Formula, System, Functional, Remark, Result
HF2⁻-mediated Zr–O bond scission in the ZrO2 model cluster Zr(OH)3-OZr(OH)3 in water, "3 further explicit waters, etchant at 1 mol/L, a path on which the metal first binds the new group", r2SCAN-D4/SMD//B3LYP-D4, "this method missed its lab check; includes the metal's uptake of water; the metal may hold too few waters; forms with a further bridge, which can be much lower, were left out", "Gibbs free energy of the reactant complex relative to the separated reactants at 25 °C -37.1 kJ mol⁻¹; Gibbs free energy of the first transition state (Zr-F bond formation) relative to the separated reactants at 25 °C -23.1 kJ mol⁻¹; relative free energy ΔG of IM1 at 25 °C (bond still intact, new ligand other than water at the metal centre, separated reactants taken as zero) -96.2 kJ mol⁻¹; G(TS2) − ΣG(isolated reactants) for the Zr–F bond-forming step at 25 °C -56.9 kJ mol⁻¹; relative free energy of the bond-intact second intermediate bearing a new non-aqua ligand on the metal (25 °C, sum of isolated reactants set to zero) -123.6 kJ mol⁻¹; Gibbs free energy of TS3 (2 H transfers) relative to the separated reactants at 25 °C -93.8 kJ mol⁻¹"
the aqueous cleavage of the Si-Si bond of Si(SiH3)F2-SiH3 (a cluster model of silicon) by water, "3 further explicit waters, in pure water, associative path", ωB97M-V/C-PCM//B3LYP-D4, this method missed its lab check, "Gibbs free energy of the reactant complex relative to the separated reactants at 25 °C 21.7 kJ mol⁻¹; ΔG_TS1 vs. isolated reactants (Si–O bond making plus 2 H transfers, T = 25 °C) 60.7 kJ mol⁻¹; relative free energy ΔG of the adduct IM1 at 25 °C (separated reactants taken as zero) 41.8 kJ mol⁻¹; G_rel of the second TS (Si–Si bond rupture, 25 °C, zero at the isolated reactants) 94.1 kJ mol⁻¹; ΔG of the second intermediate vs. separated reactants (bond broken, new group bound to the center, 25 °C) 82.1 kJ mol⁻¹; Gibbs free energy of the product complex relative to the separated reactants at 25 °C -103.6 kJ mol⁻¹"
Si–Si bond cleavage in Si(SiH3)2(OH)-SiH3 (a cluster model of silicon) via acid hydrolysis with aqueous H3O⁺, "3 further explicit waters, etchant at 1 mol/L, direct path with no adduct", ωB97M-V/SMD//B3LYP-D4, "this method missed its lab check; probably too high, as the hydronium must stay beside the bond", Gibbs free energy of the reactant complex relative to the separated reactants at 25 °C 28.6 kJ mol⁻¹; free energy of activation (ΔG‡) measured from the separate reactants for Si-Si bond rupture accompanied by Si-O bond formation and 3 hydrogen transfers at 25 °C 160.5 kJ mol⁻¹; Gibbs free energy of the product complex relative to the separated reactants at 25 °C -45.2 kJ mol⁻¹
aqueous-phase scission of the yttrium–oxygen bond in YF2(H2O)-OY(OH)2(H2O) (a molecular model for Y2O3) by H2O2 (whose oxygen–oxygen bond stays intact), "3 further explicit waters, etchant at 1 mol/L, a path on which the metal first binds the new group", r2SCAN-D4/SMD//B3LYP-D4, "this method missed its lab check; includes the metal's uptake of water; the metal may hold too few waters; forms with a further bridge, which can be much lower, were left out", "Gibbs free energy of the reactant complex relative to the separated reactants at 25 °C -66.1 kJ mol⁻¹; ΔG at 25 °C from the separated reactants to the first transition state (Y–O bond formation with hydrogen transfer) -51.4 kJ mol⁻¹; Gibbs free energy of the intermediate (bond intact, new non-water ligand on the metal) relative to the separated reactants at 25 °C -99.3 kJ mol⁻¹; Gibbs energy of the second transition state relative to the separated reactants (Y-O forms and Y-O breaks, 25 °C) -67.3 kJ/mol; Gibbs free energy of the product complex relative to the separated reactants at 25 °C -65.2 kJ mol⁻¹"
Si–O bond rupture in SiH3-OH on reaction with HF in aqueous medium, "3 further explicit waters, etchant at 1 mol/L, associative path", r2SCAN-D4/SMD//B3LYP-D4, this method missed its lab check, Gibbs free energy of the reactant complex relative to the separated reactants at 25 °C 13.2 kJ mol⁻¹; relative free energy ΔG of the adduct IM1 at 25 °C (separated reactants taken as zero) 44.5 kJ mol⁻¹; Gibbs energy ΔG of the 2nd intermediate (addition complex) relative to the infinitely separated reactants at 25 °C 11.9 kJ mol⁻¹; Gibbs free energy of the product complex relative to the separated reactants at 25 °C 10.7 kJ mol⁻¹
"Si–H bond-breaking reaction of Si(OSiH3)(SiH3)2–H, a cluster model for native SiO_x on Si, with HF2⁻(aq)", "3 further explicit waters, etchant at 1 mol/L, associative path", r2SCAN-D4/SMD//B3LYP-D4, this method missed its lab check, "Gibbs free energy of the reactant complex relative to the separated reactants at 25 °C 32.3 kJ mol⁻¹; Gibbs free energy of the intermediate (adduct) relative to the separated reactants at 25 °C 31.0 kJ mol⁻¹; Gibbs energy of the second transition state relative to the separated reactants (Si-F forms, Si-H breaks and H transfer, 25 °C) 52.7 kJ/mol; Gibbs free energy of the product complex relative to the separated reactants at 25 °C -71.2 kJ mol⁻¹"
aqueous oxidation of the Si-Si bond of SiH-Si under the dimer of a nine-atom cage cut from Si(100) and capped with H (a cluster model of silicon) by H2O2, "3 further explicit waters, etchant at 1 mol/L, multistep oxidation", ωB97M-V/SMD//B3LYP-D4, this method missed its lab check, "Gibbs free energy of the reactant complex relative to the separated reactants at 25 °C 26.3 kJ mol⁻¹; ΔG(INT) vs. separated reactants (bond intact, 25 °C) 97.6 kJ mol⁻¹; free energy of the second transition state (formation of the Si-O bond, cleavage of the Si-Si and O-O bonds and 2 hydrogen transfers) with respect to the isolated reactants at 25 °C 132.3 kJ mol⁻¹; Gibbs free energy of the product complex relative to the separated reactants at 25 °C -449.8 kJ mol⁻¹"
the aqueous cleavage of the Si-F bond of SiF3-F by HO2⁻ (keeping its O-O bond), "3 further explicit waters, etchant at 1 mol/L, associative path", LC-ωPBE-D3(BJ)/SMD//B3LYP-D4, this method missed its lab check, "Gibbs free energy of the reactant complex relative to the separated reactants at 25 °C 19.6 kJ mol⁻¹; relative free energy ΔG of the adduct IM1 at 25 °C (separated reactants taken as zero) -84.4 kJ mol⁻¹; G(TS2) − ΣG(isolated reactants) for the Si–O bond-forming step at 25 °C -64.0 kJ mol⁻¹; Gibbs energy ΔG of the 2nd intermediate (addition complex) relative to the infinitely separated reactants at 25 °C -84.6 kJ mol⁻¹; Gibbs free energy of TS3 (3 H transfers) relative to the separated reactants at 25 °C -61.8 kJ mol⁻¹; ΔG(INT3, adduct) vs. separated reactants at 25 °C -81.9 kJ mol⁻¹"
B-O bond-breaking reaction of water with the borosilicate glass model B(OH)2-OSi(OH)3 in aqueous solution (aided by HF), "3 further explicit waters, etchant at 1 mol/L, associative path", r2SCAN-D4/SMD//B3LYP-D4, this method missed its lab check, Gibbs free energy of the reactant complex relative to the separated reactants at 25 °C 10.4 kJ mol⁻¹; Gibbs free energy of the first transition state (B-O bond formation) relative to the separated reactants at 25 °C 43.6 kJ mol⁻¹; Gibbs free energy of the intermediate (adduct) relative to the separated reactants at 25 °C 32.4 kJ mol⁻¹; free energy of the second transition state (B–O bond breaking and 3 hydrogen transfers) with respect to the isolated reactants at 25 °C 43.6 kJ mol⁻¹; Gibbs free energy of the product complex relative to the separated reactants at 25 °C 13.5 kJ mol⁻¹
attack of aqueous HF on Ge(SiH3)2F–H (molecular model of SiGe) with Ge–H bond rupture, "3 further explicit waters, etchant at 1 mol/L, associative path", r2SCAN-D4/SMD//B3LYP-D4, this method missed its lab check, Gibbs free energy of the reactant complex relative to the separated reactants at 25 °C 26.2 kJ mol⁻¹; Gibbs free energy of the intermediate (adduct) relative to the separated reactants at 25 °C 33.3 kJ mol⁻¹; Gibbs energy change from the separated reactants to transition state 2 (Ge–H bond scission accompanied by hydrogen transfer) at 25 °C 101.8 kJ mol⁻¹; Gibbs free energy of the product complex relative to the separated reactants at 25 °C 1.3 kJ mol⁻¹
the aqueous oxidation of the Si-H bond of SiF3-H by HO2⁻, "3 further explicit waters, etchant at 1 mol/L, multistep oxidation", LC-ωPBE-D3(BJ)/SMD//B3LYP-D4, this method missed its lab check, "Gibbs free energy of the reactant complex relative to the separated reactants at 25 °C 16.6 kJ mol⁻¹; Gibbs free energy of the intermediate (adduct) relative to the separated reactants at 25 °C -60.0 kJ mol⁻¹; Gibbs free energy of TS2 (H–O bond formation, Si–H and O–O bond cleavage) relative to the separated reactants at 25 °C 36.0 kJ mol⁻¹; Gibbs free energy of the product complex relative to the separated reactants at 25 °C -519.9 kJ mol⁻¹"
"aqueous reaction in which a water molecule, assisted by HF, cleaves the Si-Cl bond of SiCl3-Cl", "3 further explicit waters, etchant at 1 mol/L, associative path", ωB97M-V/C-PCM//B3LYP-D4, this method missed its lab check, "Gibbs free energy of the reactant complex relative to the separated reactants at 25 °C 38.5 kJ mol⁻¹; ΔG at 25 °C from the separated reactants to the first transition state (Si–F bond formation with hydrogen transfer) 63.4 kJ mol⁻¹; relative free energy ΔG of the adduct IM1 at 25 °C (separated reactants taken as zero) 10.7 kJ mol⁻¹; G(TS2) − ΣG(isolated reactants) for the Si–O bond-forming step at 25 °C 25.2 kJ mol⁻¹; Gibbs energy ΔG of the 2nd intermediate (addition complex) relative to the infinitely separated reactants at 25 °C 7.3 kJ mol⁻¹; ΔG‡(TS3) relative to separated reactants (Si–F scission + 2 H transfers, 25 °C) 60.8 kJ mol⁻¹"
wet-etch step in which HF and H3O⁺ in water jointly break the Ta-O bond of the Ta2O5 cluster model TaO(OH)2-OTaO(OH)2, "3 further explicit waters, etchant at 1 mol/L, its parts already together, a path on which the metal first binds the new group", PBE0-D3(BJ)/SMD//B3LYP-D4, "this method missed its lab check; includes the metal's uptake of water; the metal may hold too few waters; forms with a further bridge, which can be much lower, were left out", "Gibbs free energy of the reactant complex relative to the separated reactants at 25 °C -72.4 kJ mol⁻¹; Gibbs free energy of the first transition state (Ta-F bond formation) relative to the separated reactants at 25 °C -53.4 kJ mol⁻¹; relative free energy ΔG of IM1 at 25 °C (bond still intact, new ligand other than water at the metal centre, separated reactants taken as zero) -126.9 kJ mol⁻¹; relative Gibbs energy of TS2 (2 H transfers, 25 °C, separated reactants = 0) -81.6 kJ mol⁻¹; relative free energy of the bond-intact second intermediate bearing a new non-aqua ligand on the metal (25 °C, sum of isolated reactants set to zero) -95.4 kJ mol⁻¹; Gibbs energy ΔG of the Ta–O bond-breaking transition state TS3 at 25 °C referenced to infinitely separated reactants -62.0 kJ mol⁻¹"
Si-O scission by HF(aq) in Si(OH)3-OHf(OH)3 (Hf silicate cluster), "3 further explicit waters, etchant at 1 mol/L, associative path", LC-ωPBE-D3(BJ)/SMD//B3LYP-D4, "this method missed its lab check; includes the metal's uptake of water; the metal may hold too few waters; forms with a further bridge, which can be much lower, were left out", "Gibbs free energy of the reactant complex relative to the separated reactants at 25 °C -57.8 kJ mol⁻¹; Gibbs free energy of the first transition state (Si-F bond formation) relative to the separated reactants at 25 °C -13.6 kJ mol⁻¹; relative free energy ΔG of the adduct IM1 at 25 °C (separated reactants taken as zero) -21.7 kJ mol⁻¹; relative Gibbs energy of TS2 (2 H transfers, 25 °C, separated reactants = 0) 3.3 kJ mol⁻¹; Gibbs energy ΔG of the 2nd intermediate (addition complex) relative to the infinitely separated reactants at 25 °C -37.3 kJ mol⁻¹; Gibbs energy ΔG of the Si–O bond-breaking transition state TS3 at 25 °C referenced to infinitely separated reactants -3.8 kJ mol⁻¹"
"the aqueous cleavage of the Si-Si bond of Si(OH)-Si at a corner of a ten-atom cage cut from silicon and capped with H, as on a (111) face (a cluster model of silicon) by water", "3 further explicit waters, in pure water, associative path", r2SCAN-D4/SMD//B3LYP-D4, this method missed its lab check, "Gibbs free energy of the reactant complex relative to the separated reactants at 25 °C 11.1 kJ mol⁻¹; relative free energy ΔG of the adduct IM1 at 25 °C (separated reactants taken as zero) 81.8 kJ mol⁻¹; ΔG of the second intermediate vs. separated reactants (bond broken, new group bound to the center, 25 °C) 92.6 kJ mol⁻¹; Gibbs free energy of the product complex relative to the separated reactants at 25 °C -55.0 kJ mol⁻¹"
aqueous Si-N scission with HF as the etching species (Si(OH)3-NHCH3 cluster for SiCN), "3 further explicit waters, etchant at 1 mol/L, associative path", PBE0-D3(BJ)/SMD//B3LYP-D4, this method missed its lab check, Gibbs free energy of the reactant complex relative to the separated reactants at 25 °C -13.7 kJ mol⁻¹; Gibbs free energy of the first transition state (Si-F bond formation) relative to the separated reactants at 25 °C 4.1 kJ mol⁻¹; Gibbs free energy of the intermediate (adduct) relative to the separated reactants at 25 °C -47.8 kJ mol⁻¹; ΔG‡(TS2) with respect to the separated reactants for Si–N bond scission at 25 °C -25.9 kJ mol⁻¹; Gibbs free energy of the product complex relative to the separated reactants at 25 °C -67.6 kJ mol⁻¹